DFT results

formula  symmetry  theory  result
Fe3IrO12Sr4  P4/m, No. 83  r²SCAN+U  ab-plane hole mass 1.3 mₑ; m_h* along c 0.48 mₑ
Pt3Sb2  P-3m1, No. 164  r2SCAN meta-GGA  Pt 5d PDOS at E_F (states/eV/Pt atom) 0.30; Sb 5s PDOS at E_F (states/eV/Sb atom) 0.098; Sb 5p PDOS at E_F (states/eV/Sb atom) 0.31
C28H24HgN2O2S2  P-1, No. 2  r²SCAN+rVV10  zz component of the N electric-field-gradient tensor in its principal axis system -6.23 ×10²¹ V/m²; EFG asymmetry parameter η at the N site 0.52; unsigned quadrupole coupling constant (QCC) of N 3.08 MHz; frequency of the uppermost N NQR line 2.71 MHz; zz component of the O electric-field-gradient tensor in its principal axis system -14.1 ×10²¹ V/m²; EFG asymmetry parameter η at the O site 0.41
In3Mg2Sr3  Immm, No. 71  r2SCAN meta-GGA  worst-axis resistivity scaling figure of merit ρ_0 × λ 41.8 ×10⁻¹⁶ Ω m²